Formula & Space group & Case & Theory & Remark & Result \\
\hline
tetragonal perovskite BaTiO$_{3}$ & - & calcium incorporated on the barium sublattice, site fraction 1/8 & optB88-vdW & doubtful: it includes the strain energy of another functional's geometry & ΔE$_{sub}$ 0.37 eV \\
Ti$_{2}$Mo$_{2}$Ru & #139 & - & PET-MAD-S 1.6 (machine-learned potential) & - & V/N 15.4 A^3/atom \\
In$_{3}$AlP$_{2}$As$_{2}$ & #38 & mercury incorporated on the indium sublattice (site 1 of 2), with 8.33% mercury & DFT-r2SCAN & - & a 4.131 Å; b lattice parameter 8.353 Å; length of lattice vector c 11.85 Å; doped-site bond distance d$_{avg}$, averaged over the 4 nearest neighbours 2.593 Å; relative variation of the volume per atom -0.197 % \\
Cs$_{3}$MnO$_{3}$ & #1 & barium incorporated on the cesium sublattice (5-fold site), site fraction 1/12 & r2SCAN+rVV10 & doubtful: it includes the strain energy of another functional's geometry & ΔE$_{sub}$ -0.68 eV \\
BaAu$_{3}$Si & #107 & platinum incorporated on the gold sublattice (9-fold site), site fraction 1/15 & DFT-r2SCAN & - & D(E) averaged from about 0.4 eV below to about 0.4 eV above E$_{F}$ 0.400 states/eV per atom \\
Yb$_{2}$O$_{2}$Se & #164 & - & DFT-PBEsol & - & energy at which optical absorption first reaches 10 per micrometre 3.924 eV; reflectivity R(λ = 589 nm) 19.56 %; index of refraction at 589 nm 2.586; extinction coefficient at 589 nm 0.001; index of refraction at 193 nm 3.070; extinction coefficient at 193 nm 1.733 \\
Hg$_{3}$Zn$_{3}$SeTe$_{5}$ & #6 & lithium incorporated on the mercury sublattice (site 2 of 3), site fraction 1/6 & DFT-PBEsol & - & ΔE$_{sub}$ -0.79 eV \\
InGa$_{3}$TeSe$_{3}$ & #156 & chlorine incorporated on the selenium sublattice (site 2 of 3), site fraction 1/12 & SevenNet-l3i5+D3(BJ) (machine-learned potential) & - & ΔE$_{sub}$ -0.07 eV \\
Sc$_{2}$TiNi$_{9}$ & #123 & neutral boron interstitial, pure-element reservoirs, 48-atom supercell & r2SCAN+rVV10 & doubtful: it includes the strain energy of another functional's geometry & ΔE$_{f}$ -2.31 eV \\
Mg$_{2}$Cd$_{3}$S$_{4}$Te & #119 & - & DFT-PBEsol & - & shear modulus (VRH average) 16.27 GPa; modulus of elasticity (Hill average) 44.40 GPa; elastic tensor component C$_{11}$ 85.49 GPa; elastic tensor component C$_{12}$ 35.74 GPa \\
tetragonal ordered In0.25Ga0.25Al0.5N & I-42m & Mg on the Al site (MgAl), 1 in 8 & SOGGA & doubtful & net magnetic moment of the simulation cell (spin only) 0.265 μB; largest local spin magnetic moment μ$_{spin}$ 0.033 μB \\
U$_{2}$N$_{2}$Te & #139 & carbon incorporated on the nitrogen sublattice, site fraction 1/10 & MACE-MPA-0 (machine-learned potential) & - & ΔE$_{sub}$ 2.53 eV \\